Calculated properties

PET-OMAD-S (machine-learned potential) gives monoclinic AlGaAgCuTe4 [C2, no. 5] a volume of 28.5 Å³ per atom.
r2SCAN-L predicts that orthorhombic Mo3TaCN [Imm2, no. 44] has a density of states within about 0.2 eV of the Fermi level of 0.403 states/eV per atom.
r2SCAN predicts that a (110) surface slab of intermetallic Ti5In4 (~7 Å thick, outermost In replaced by Al) (remark: doubtful) has a density of states within about 0.2 eV of the Fermi level of 0.802 states/eV per atom, a spin polarisation near the Fermi level of 8.02 % and a largest spin moment on one atom of 0.917 μB.
r2SCAN+rVV10 gives a 2D sheet of monoclinic CoSBr [C2/m, no. 12] (1L) an ionization potential of 6.01 eV.
PBEsol gives rhombohedral barium osmium fluoride (BaOsF6) [R-3m, no. 166] an elastic constant C11 of 76.00 GPa, an elastic constant C12 of 46.77 GPa, an elastic constant C13 of 39.35 GPa, an elastic constant C33 of 94.57 GPa, an elastic constant C44 of 6.38 GPa and a largest spin moment on one atom of 1.148 μB.
PBEsol gives rhombohedral intermetallic Co2Cu5 [R-3m, no. 166] a formation energy of 0.03 eV per atom.
PBEsol predicts that orthorhombic intermetallic Mg3In2Ga [Cmmm, no. 65] has a formation energy of -0.12 eV per atom.
HSE06 predicts that a (110)-oriented surface of tetragonal intermetallic Mg3Zn2Sn [P4/mmm, no. 123] (4.7 Å slab) has a computed band gap of 0.00 eV.